{"formula": "Fe5Ni3", "sg": "Fmmm", "xc": "r²SCAN", "unscreened plasma energy of free electrons [eV]": 6.26, "lowest plasmon [eV]": 12.16, "plasmonic quality −ε1/ε2 at 633 nm": 0.23, "sunlight absorbed by an opaque piece [%]": 34, "daylight through a 10 nm film [%]": 20, "width of hyperbolic range [eV]": 0.00}
{"formula": "Ni6Ca2SiP", "sg": "R-3m", "xc": "r²SCAN", "unscreened plasma energy of free electrons [eV]": 3.14, "least unscreened plasma energy over polarisations [eV]": 2.06, "lowest plasmon [eV]": 12.49, "plasmonic quality −ε1/ε2 at 633 nm": 0.40, "sunlight absorbed by an opaque piece [%]": 40, "daylight through a 10 nm film [%]": 29}
{"formula": "In4CuPd", "sg": "I422", "xc": "r²SCAN", "unscreened plasma energy of free electrons [eV]": 7.57, "least unscreened plasma energy over polarisations [eV]": 7.29, "lowest plasmon [eV]": 12.09, "plasmonic quality −ε1/ε2 at 633 nm": 0.67, "sunlight absorbed by an opaque piece [%]": 22, "daylight through a 10 nm film [%]": 19}
{"formula": "Co3YSi2", "sg": "Imma", "xc": "r²SCAN", "unscreened plasma energy of free electrons [eV]": 2.74, "least unscreened plasma energy over polarisations [eV]": 1.90, "lowest plasmon [eV]": 18.80, "plasmonic quality −ε1/ε2 at 633 nm": 0.05, "sunlight absorbed by an opaque piece [%]": 47, "daylight through a 10 nm film [%]": 31}